Computed values

## rubidium cobalt iron oxide (Rb2CoFeO4) (Pc)
r2SCAN+U results
magnetic moment: 0.12 μB per atom

## lithium osmium oxide (Li2OsO3) (C2/m)
r²SCAN results
magnetic moment: 0.00 μB per atom

## rubidium lead magnesium chloride (Rb2PbMgCl6) (Fm-3m)
r2SCAN+rVV10 results
magnetic moment: 0.00 μB per atom

## rubidium potassium vanadium chloride (Rb2KVCl5) (P4/mmm)
r2SCAN+rVV10 results
magnetic moment: 0.00 μB per atom

## K2NiO3 (Cmcm)
r2SCAN+U results
magnetic moment: 0.00 μB per atom

## rubidium lutetium yttrium oxide (Rb2LuYO4) (P2/m)
r²SCAN results
magnetic moment: 0.00 μB per atom

## TlInCl4 (P2/c)
HSEsol results
magnetic moment: 0.00 μB per atom

## LiZrSe2 (P-3m1)
r2SCAN+rVV10 results
magnetic moment: 0.00 μB per atom

## PdPtBr4 (P42/m)
r2SCAN+rVV10 results
magnetic moment: 0.00 μB per atom

## La-Pt-Al compound LaPt2Al (Cmcm)
r²SCAN results
magnetic moment: 0.00 μB per atom

## barium gadolinium fluoride (BaGdF5) (C2/c)
PBE results
magnetic moment: 0.00 μB per atom

## iron vanadium sulfide (FeV3S6) (P6_322)
r²SCAN results
magnetic moment: 0.00 μB per atom

## magnesium cadmium selenide (MgCd3Se4) (I-42m)
r2SCAN+rVV10 results
magnetic moment: 0.00 μB per atom

## strontium cobalt oxide (Sr2Co2O5) (Amm2)
r2SCAN+U results
magnetic moment: 0.00 μB per atom

## rubidium osmium tantalum oxide (Rb2OsTaO6) (P6_3mc)
r²SCAN results
magnetic moment: 0.00 μB per atom

## yttrium hafnium niobium oxide (YHf2NbO8) (Cm)
r²SCAN results
magnetic moment: 0.00 μB per atom

## iron ruthenium telluride (FeRuTe4) (P2/m)
r²SCAN results
magnetic moment: 0.00 μB per atom

## BaZn2Al2 (I4/mmm)
r²SCAN results
magnetic moment: 0.00 μB per atom

## Mn4Fe3ZnC2 (Pmmm)
r²SCAN results
magnetic moment: 1.18 μB per atom

## strontium chromium vanadium oxide (Sr2CrVO6) (P4/mmm)
r2SCAN+U results
magnetic moment: 0.00 μB per atom

## LiCa2AuN2 (P42/mnm)
r²SCAN results
magnetic moment: 0.00 μB per atom

## barium zirconium molybdenum oxide (Ba2ZrMoO6) (P4_2/mmc)
r2SCAN+U results
magnetic moment: 0.00 μB per atom

## thorium phosphide (ThP2) (I4mm)
r²SCAN results
magnetic moment: 0.00 μB per atom

## sodium strontium antimonide (NaSrSb) (F-43m)
r²SCAN results
magnetic moment: 0.00 μB per atom